| Crystal | System | Method | Remark | Result |
|---|---|---|---|---|
| ZnO (zinc oxide) | N in an interstitial position (Nᵢ), charge +2, spin 1/2, about Cs symmetry, nucleus: O with 4 Zn at 1.93 to 1.98 Å, 4.17 Å from the atom with the most spin, mean of 2 alike | PBEsol on HSE06 geometries | this charge is never the stable one; the sign means little, as η is near 1 | ¹⁷O CQ -0.37 MHz |
| cubic scandia | P at the Sc position (PSc), substitutional site 8a, coordination number 6 with O ligands, mean bond length at the site 2.12 Å | DD-RSH-CAM | the host's gap may be too wide | (2+/0) level relative to the valence band maximum 4.33 eV; (2+/0) level's depth below the conduction band minimum 2.95 eV |
| bare Ru(0001) | reaction HfCp(NMe2)3 → Hf(C5H5)(NMe2)2* + NMe2* (HfCp(NMe2)3 = (cyclopentadienyl)tris(dimethylamido)hafnium) at a full inhibitor layer of butanal (bound by butanal → C4H7O* + ½ H2; 3.8 per nm²), 1.57 nm² cell | optB88-vdW//r²SCAN+rVV10 | not checked against measurements | energy of the adsorbed products relative to the separated reactants 0.96 eV |
| monoclinic zirconium dioxide | vacancy–H defect pair (Va(O)–Hᵢ), charge -2, spin 1/2, on the O site with 4 Zr at a mean 2.21 Å, about C1 symmetry, nucleus: Zr with 6 O at 2.08 to 2.27 Å, 3.44 Å from the atom with the most spin | PBEsol on HSE06 geometries | - | integrated spin magnetization in the atom's Voronoi volume 0.097 electrons |
| C40 VSi₂(0001) homojunction at an interfacial O coverage of 2.8 atoms nm⁻² | stacking from bottom to top, close-packed rows parallel | LDA + Landauer transport | the same calculation in r2SCAN missed its lab check on sharp joins of pure metals; an idealized interface; its magnetic state is unsure | RA product 1.78 fΩ m²; mean electron reflectance 43.9 %; area-normalized Landauer conductance 0.2463 ×10¹⁵ S/m² |
| amorphous In-Zn oxide (In:Zn = 2:1) | Zn atom (bonded to 4 O at 1.95 to 2.05 Å) (the higher in coupling of 2 such), defect-free, quenched sample 1 | r²SCAN with semicore states | such values missed their lab check; a learned potential made the glass | ⁶⁷Zn quadrupolar coupling constant C_Q 20.2 MHz |
| yttrium-doped ZrO₂ in the polar Pca2_1 phase, Y on 6.25% of cation sites with compensating V_O on 1.56% of O sites | (111) film, -1% biaxial strain, Zr₃₀Y₂O₆₃ SQS cell, homogeneous polarization switching via the tetragonal phase | r²SCAN+rVV10 | this method missed its lab check; real films switch at far lower fields | intrinsic coercive field from the maximum slope of the switching path, forward 7.0 MV/cm; backward intrinsic coercive field (maximum-slope estimate from the switching path) 5.7 MV/cm |
| gaseous GaCl2(NH3) | name: amminedichlorogallium | ωB97M-V//ωB97X-D3(BJ) | - | contribution of gallium 4s atomic orbitals to the molecular orbital holding the excess electron in the dissociated anion 42 %; contribution of chlorine 3p atomic orbitals to the molecular orbital holding the excess electron in the dissociated anion 40 %; contribution of gallium 4p atomic orbitals to the molecular orbital holding the excess electron in the dissociated anion 14 %; fraction of the fragmented anion's excess-electron orbital lying outside the occupied free-atom shells 4 %; root-mean-square (RMS) radius of the attached electron's orbital in the fragmented anion 2.1 Å |